| Compound | Method | Remark | Result |
|---|---|---|---|
| zinc-blende ZnTe(110)/cubic Cu₃TaS₄(110) heterointerface | r2SCAN+rVV10 with HSE06 band edges | - | valence offset (film less substrate) 0.66 eV; conduction offset (film less substrate) -0.16 eV |
| tetragonal ZnSnAs₂(100)/chalcopyrite MgGeAs₂(001) heterointerface | r2SCAN+rVV10 with dielectric-dependent hybrid r2SCAN band edges | not checked against measurements | valence offset (film less substrate) 0.39 eV; conduction offset (film less substrate) -0.67 eV |
| P21 HfZrO4(001) [ferroelectric hafnia (100)] on C2/c LuNbO4(010) | r2SCAN+rVV10 with HSE06 band edges | - | valence offset (film less substrate) 0.16 eV; conduction offset (film less substrate) 0.68 eV |
| orthorhombic MoO₃(100)/antiperovskite Na₃OCl(110) heterointerface | r2SCAN+rVV10 with HSE06 band edges | - | valence offset (film less substrate) -2.19 eV; conduction offset (film less substrate) -2.65 eV |
| cubic GaN(100)/cubic BP(100) heterointerface, lattice match 2 | HSE06 | - | valence offset (film less substrate) -2.11 eV |
| tetragonal Ca₂ZnN₂(001)/rhombohedral Cs₂O(0001) heterointerface | r2SCAN+rVV10 with HSE06 band edges | - | valence offset (film less substrate) 0.02 eV; conduction offset (film less substrate) -0.65 eV |
| α-Ge₃N₄(101̄0)/orthorhombic Sr₂Ta₂O₇(010) heterointerface | r2SCAN+rVV10 with HSE06 band edges | - | valence offset (film less substrate) 3.22 eV; conduction offset (film less substrate) 2.69 eV |
| P-4m2 CdZnTe2(001) [zincblende (100)] on Pa-3 ZnSe2(100) | r2SCAN+rVV10 with HSE06 band edges | - | valence offset (film less substrate) 0.22 eV; conduction offset (film less substrate) 0.10 eV |
| zinc-blende BeTe(110)/SiO₂(100) [P4₁2₁2] heterointerface | r2SCAN+rVV10 with HSE06 band edges | - | valence offset (film less substrate) 3.01 eV; conduction offset (film less substrate) -2.16 eV |
| trigonal Te(101̄0)/rhombohedral RbDyS₂(101̄4) heterointerface | r2SCAN+rVV10 with HSE06 band edges | 4f levels left out | valence offset (film less substrate) 1.14 eV; conduction offset (film less substrate) -1.59 eV |
| P63mc CdS(0001)A on P-3m1 BaMg2Bi2(0001) | r2SCAN+rVV10 with HSE06 band edges | - | valence offset (film less substrate) -1.91 eV; conduction offset (film less substrate) -0.29 eV |
| monoclinic HfSe₃(001)/cubic CsH(100) heterointerface | r2SCAN+rVV10 with HSE06 band edges | - | valence offset (film less substrate) -0.08 eV; conduction offset (film less substrate) -2.47 eV |
| rhombohedral YOF(0001)/SiO₂(101) [P4₁2₁2] heterointerface | r2SCAN+rVV10 with HSE06 band edges | - | valence offset (film less substrate) 1.08 eV; conduction offset (film less substrate) 0.19 eV |
| rhombohedral Ca₂AsI(101̄4)/cubic GaSb(110) heterointerface | r2SCAN+rVV10 with HSE06 band edges | - | valence offset (film less substrate) -0.87 eV; conduction offset (film less substrate) 0.62 eV |
| orthorhombic BaTiO₃(010)/cubic GaP(110) heterointerface | r2SCAN+rVV10 with HSE06 band edges | - | valence offset (film less substrate) -3.19 eV; conduction offset (film less substrate) -1.89 eV |
| tetragonal Ga₂AsP(112) [zincblende (110)]/cubic NbRuSb(110) heterointerface | r2SCAN+rVV10 with HSE06 band edges | - | valence offset (film less substrate) 0.15 eV; conduction offset (film less substrate) 0.92 eV |
| cubic AlAs(110)/c-BN(110) heterointerface | r2SCAN+rVV10 with HSE06 band edges | - | valence offset (film less substrate) 1.85 eV; conduction offset (film less substrate) -1.96 eV |
| rhombohedral RbErS₂(101̄4)/cubic MgS(100) heterointerface | r2SCAN+rVV10 with HSE06 band edges | 4f levels left out | valence offset (film less substrate) 0.33 eV; conduction offset (film less substrate) -0.34 eV |
| tetragonal AgGaSe₂(103)/chalcopyrite CuAlTe₂(103) heterointerface | HSE06 | not checked against measurements | valence offset (film less substrate) -0.68 eV; conduction offset (film less substrate) -1.40 eV |
| I41/amd TiO2(112) on Cmce Ta3I7(001) | r2SCAN+rVV10 with HSE06 band edges | - | valence offset (film less substrate) -2.80 eV; conduction offset (film less substrate) -0.45 eV |
| F-43m CdS(110) on Ia-3 Y2O3(110) | r2SCAN+rVV10 with HSE06 band edges | - | valence offset (film less substrate) 1.11 eV; conduction offset (film less substrate) -2.46 eV |
| cubic InAs(110)/tetragonal CdZnTe₂(100) [zincblende (110)] heterointerface, lattice match 3 | HSE06 | this method missed its lab check | valence offset (film less substrate) 0.12 eV; conduction offset (film less substrate) -1.13 eV |
| tetragonal Rb₂HgO₂(001)/cubic ScNiBi(100) heterointerface | r2SCAN+rVV10 with HSE06 band edges | - | valence offset (film less substrate) -1.79 eV; conduction offset (film less substrate) 1.40 eV |
| tetragonal ZnSnP₂(100)/tetragonal AlInP₂(001) [zincblende (100)] heterointerface, lattice match 3 | HSE06 | not checked against measurements | valence offset (film less substrate) 0.31 eV; conduction offset (film less substrate) -0.15 eV |